| formula | space group | case | functional | remark | result | experiment |
|---|---|---|---|---|---|---|
| ordered Sn0.3125Ge0.625Si0.0625 | P3m1, #156 | - | r²SCAN | - | calculated gap between the highest occupied and lowest unoccupied levels 0.000 eV | - |
| ordered ZrSnS2.5Se1.5 | P3m1, #156 | As on the S site (site 4 of 5), site fraction 1/20 | optB86b-vdW | doubtful: the moment doesn't fit the electron count, so bands are partly filled on this k-mesh | calculated widest gap in the density of states around EF 0.302 eV; calculated gap between the highest occupied and lowest unoccupied levels 0.000 eV | - |
| GaGe5La2Pt2 | Amm2, #38 | - | MS0 | doubtful: it includes the strain energy of another functional's geometry | enthalpy of mixing ΔH_mix from the I4mm end members LaPtGa3 and LaPtGe3 -10.80 meV per atom | - |
| rhodium(III) oxide(II) | - | (010) face, 10.3 Å thick film | HSE | - | calculated band gap 0.7 eV | bulk Rh2O3 (I, R-3c): band gap 1.4 eV |
| ordered Hf0.5Zr0.25Ti0.25Se2 | C2/m, #12 | - | PET-OMAD-S+D3(BJ) (machine-learned potential) | - | V/N 22 Å³ per atom | - |
| BaCu8P4 | P-1, #2 | Zn on the Cu site (11-fold site), site fraction 1/16 | HSE | - | substitution energy -0.1 eV | - |
| Al2BaSn2(100) | P4/nmm, #129 | 10.1 Å thick film | TASK | - | work function 3.4 eV | - |
| Ge2MoSi4W2 | I4mm, #107 | neutral W antisite on the Ge site (next to 4 Mo, 5 Si and 1 W), 36-atom cell, chemical potentials of the pure elements | r²SCAN | - | defect formation enthalpy ΔHf 2.9 eV | - |
| Al3IrTa2 | P6_3/mmc, #194 | - | PET-OMat-S (machine-learned potential) | - | enthalpy of formation -0.6 eV atom⁻¹ | - |
| Ge2Nb3SiTi3(10-10) | P-62m, #189 | 17.7 Å thick film | r²SCAN | - | work function 4.1 eV | - |
| ordered YSc2In0.5Ga0.5C | I4/mmm, #139 | - | PET-OMAD-S (machine-learned potential) | - | Hill-averaged shear modulus GH 76.04 GPa; modulus of elasticity (Hill average) 178.3 GPa; ω_max(Γ) of the simulation cell 533.2 1/cm; enthalpy of mixing ΔH_mix from the P4/mmm end members YSc2InC and YSc2GaC 2.508 meV per atom; VRH Poisson's ratio 0.172; vL (polycrystal) 6.306 km/s | - |
| ordered Zn2.5Cd0.5BeS2Te2 | Cm, #8 | - | HSE | - | calculated band gap 1.6 eV | - |
| Hf2CrIn | P4/mmm | neutral Cr vacancy, 32-atom cell | HSEsol | - | near-Fermi-level density of states (DOS, window half-width ≈ 0.4 eV) 0.419 states/eV per atom | - |
| silicon monotelluride (SiTe) | Cmc2_1, #36 | - | DFT-LDA | - | Hill-averaged shear modulus GH 20.71 GPa; modulus of elasticity (Hill average) 51.28 GPa; VRH Poisson's ratio 0.238 | - |
| Ca2MnN4W | Pmn2_1, #31 | neutral Mn antisite on the Ca site, 32-site supercell | HSE | - | calculated widest gap in the density of states around EF 2.678 eV; calculated gap between the highest occupied and lowest unoccupied levels 2.678 eV; total spin moment ms of the cell 5 Bohr magnetons; maximum site-projected spin moment 4.253 Bohr magnetons | - |
| AsBi2La8Sb3Te2 | P-1, #2 | - | GGA-PBEsol | - | enthalpy of formation -1.4 eV atom⁻¹ | - |
| Au2Mg3Y2 | Cmmm, #65 | - | r²SCAN | - | mass density 6.352 g/cm^3; mean nearest-neighbour distance 2.887 angstrom; a-axis length 4.592 angstrom; cell length b 20.71 angstrom; lattice parameter c 3.545 angstrom; average distance from Au to its 9 nearest neighbors 2.963 angstrom | - |
| Cd2Mg3O7Zn2 | Cm, #8 | Cu on the Mg site (site 3 of 3), site fraction 1/9 | GGA-PBEsol | - | total spin moment ms of the cell 1 Bohr magnetons; maximum site-projected spin moment 0.569 Bohr magnetons | - |
| Al3In3P5Sb | Pm, #6 | Sn on the Al site (site 3 of 3), site fraction 1/6 | vdW-DF3-opt2 | doubtful: it includes the strain energy of another functional's geometry | substitution energy 1.8 eV | - |
| CoITe | C2/m, #12 | nanosheet, layer count 2 | r2SCAN+rVV10 | - | EA 4.3 eV | - |
| CCl8Sc5 | C2/m, #12 | - | r²SCAN | - | a-axis length 18.00 angstrom; cell length b 3.531 angstrom; lattice parameter c 12.13 angstrom | - |
| TiHfCN | P4mm | - | OFR2 | - | near-Fermi-level density of states (DOS, window half-width ≈ 0.4 eV) 0.290 states/eV per atom | - |
| Mn4NiAuN2 | P-6m2 | - | GGA-PBEsol | - | a-axis length 2.800 angstrom; lattice parameter c 12.59 angstrom; mass density 9.777 g/cm^3; mean nearest-neighbour distance 2.109 angstrom; minimum distance between any two atoms 1.925 angstrom | - |
| Au6CuInSn8 | P-3m1, #164 | - | GGA-PBEsol | doubtful | near-Fermi-level density of states (DOS, window half-width ≈ 0.4 eV) 0.358 states/eV per atom | - |
| Cs2I6Nb | Fm-3m, #225 | - | GGA-PBEsol | - | enthalpy of formation -1.2 eV atom⁻¹ | - |
| AuC2Hf4Zn | P-6m2, #187 | neutral Zn antisite on the Hf site (site 1 of 2), 32-atom cell, chemical potentials of the pure elements | r2SCAN+SOC | doubtful: it includes the strain energy of another functional's geometry | defect formation enthalpy ΔHf 2.9 eV | - |
| MgSnFeF6 | C2 | - | GGA-PBEsol | - | Hill-averaged shear modulus GH 21.94 GPa; modulus of elasticity (Hill average) 58.87 GPa; maximum site-projected spin moment 3.438 Bohr magnetons; VRH Poisson's ratio 0.342; vL (polycrystal) 4.710 km/s; transverse elastic wave velocity in the polycrystal 2.311 km/s | - |
| Br2NbSe2 | C2/m, #12 | - | HSE06+D3(BJ) | - | calculated widest gap in the density of states around EF 1.822 eV; calculated gap between the highest occupied and lowest unoccupied levels 1.822 eV | - |
| B2CRh2U | Fmmm, #69 | - | GGA-PBEsol | - | bulk modulus B0 244 GPa | - |
| CuNiSn4 | P4/mmm, #123 | Cd on the Sn site, site fraction 1/16 | HSE | - | near-Fermi-level density of states (DOS, window half-width ≈ 0.4 eV) 0.324 states/eV per atom | - |
| Be2SnGeP4 | I-4 | (100) surface, 13.2 Å film | r²SCAN | doubtful: the cells may differ in a second way, such as a distortion that only some of them made, so their differences needn't come from the stated change | calculated band gap 0.2 eV | - |
| Sc2AsSe | R-3m | (11-20) surface, 7.6 Å film | r²SCAN | - | calculated band gap 0.0 eV | - |